Simulation summary

| Crystal | Space group | experiment | Functional | Result |
|---|---|---|---|---|
| LaAs3O9 | C2221 | - | r2SCAN | Raman shift of the strongest line 974 cm⁻¹; area percentage of the strongest Raman peak 22; Raman efficiency of the strongest peak 150 ×10⁻⁹ per cm per sr; Raman efficiency (total) 690 ×10⁻⁹ per cm per sr; Tr(ε_∞)/3 3.00 |
| HfSr4O6 | R-3c, no. 167 | - | r2SCAN | Raman shift of the strongest line 627 cm⁻¹; area percentage of the strongest Raman peak 23; Raman efficiency of the strongest peak 18 ×10⁻⁹ per cm per sr; Raman efficiency (total) 77 ×10⁻⁹ per cm per sr; Tr(ε_∞)/3 3.69 |
| GaInZnS4 | I-4, no. 82 | - | r2SCAN | Raman shift of the strongest line 216 cm⁻¹; area percentage of the strongest Raman peak 46; Raman efficiency of the strongest peak 1000 ×10⁻⁹ per cm per sr; Raman efficiency (total) 2200 ×10⁻⁹ per cm per sr; Tr(ε_∞)/3 5.44 |
| ω-Zr | P6/mmm | - | r2SCAN | Raman shift of the strongest line 137 cm⁻¹ |
| WSe2 | P-6m2, no. 187 | - | r²SCAN+rVV10 and r²SCAN | Raman shift of the strongest line 255 cm⁻¹; area percentage of the strongest Raman peak 73; Raman efficiency of the strongest peak 2500 ×10⁻⁹ per cm per sr; Raman efficiency (total) 3500 ×10⁻⁹ per cm per sr; Tr(ε_∞)/3 11.56 |
| ZrO2 | Pca21, no. 29 | ZrO2 (tetragonal, P42/nmc): electronic permittivity 4.9 (average over directions) | r2SCAN | Raman shift of the strongest line 121 cm⁻¹; area percentage of the strongest Raman peak 16; Raman efficiency of the strongest peak 150 ×10⁻⁹ per cm per sr; Raman efficiency (total) 960 ×10⁻⁹ per cm per sr; Tr(ε_∞)/3 5.04 |
| ximengite (BiPO4) | - | - | r2SCAN | Raman shift of the strongest line 206 cm⁻¹; area percentage of the strongest Raman peak 28; Raman efficiency of the strongest peak 190 ×10⁻⁹ per cm per sr; Raman efficiency (total) 670 ×10⁻⁹ per cm per sr; Tr(ε_∞)/3 3.41 |
| Al2S3 | I41/amd, no. 141 | - | r2SCAN | Raman shift of the strongest line 414 cm⁻¹; area percentage of the strongest Raman peak 30; Raman efficiency of the strongest peak 150 ×10⁻⁹ per cm per sr; Raman efficiency (total) 490 ×10⁻⁹ per cm per sr; Tr(ε_∞)/3 5.51 |
| NiAs-type ScTe | P63/mmc | - | r²SCAN+rVV10 | Raman shift of the strongest line 122 cm⁻¹ |
| Sr2BaO3 | P-3m1, no. 164 | - | r2SCAN | Raman shift of the strongest line 433 cm⁻¹; area percentage of the strongest Raman peak 52; Raman efficiency of the strongest peak 17 ×10⁻⁹ per cm per sr; Raman efficiency (total) 33 ×10⁻⁹ per cm per sr; Tr(ε_∞)/3 3.68 |
| Ca2Ta2O7 | Fd-3m | - | r2SCAN | Raman shift of the strongest line 518 cm⁻¹; area percentage of the strongest Raman peak 54; Raman efficiency of the strongest peak 170 ×10⁻⁹ per cm per sr; Raman efficiency (total) 310 ×10⁻⁹ per cm per sr; Tr(ε_∞)/3 4.48 |
| Rb2LiAsO4 | Cmc21 | - | r2SCAN | Raman shift of the strongest line 795 cm⁻¹; area percentage of the strongest Raman peak 17; Raman efficiency of the strongest peak 26 ×10⁻⁹ per cm per sr; Raman efficiency (total) 160 ×10⁻⁹ per cm per sr; Tr(ε_∞)/3 2.56 |